First-principles data

According to DFT-r2SCAN, cubic RbK2P (Fm-3m) (remark: doubtful) has a directionally averaged hole effective mass (harmonic mean) of 1.164 m₀.
At the HSE06+D3 level, trigonal Mg2Al2S2Se3 (P-3m1) shows a mean atomic volume of 22.0 Å³/atom.
At the DFT-PBEsol level, hexagonal YAuGe (P6_3mc) shows a formation energy per atom of -0.91 eV atom⁻¹.
According to DFT-PBEsol, triclinic In3Ga2AlP2As4 (P1) has a calculated energy gap of 0.59 eV.